Simulation summary

| compound | space group | system | functional | conductivity effective mass m*_c for 10¹⁹ cm⁻³ n-type doping at 300 K [m_e] | doping-optimized n-type power factor at 300 K for a 10 fs scattering time [μW/(cm K²)] | peak thermoelectric power factor (PF) for electrons along the most favorable axis at 300 K with a constant relaxation time of 10 fs [μW/(cm K²)] | transport effective mass at a hole density of 10¹⁹ cm⁻³ and 300 K [m_e] | power factor S²σ at optimal hole doping at 300 K for a relaxation time of 10 fs [μW/(cm K²)] | best-axis power factor S²σ at optimal hole doping at 300 K for a relaxation time of 10 fs [μW/(cm K²)] |
|---|---|---|---|---|---|---|---|---|---|
| Cd1 Hg2 S4 Zn1 | P2, No. 3 | temperature: 300, doping: 19 | r2SCAN with spin-orbit coupling | 0.15 | 1.1 | 1.3 | 1.21 | 6.8 | 9.7 |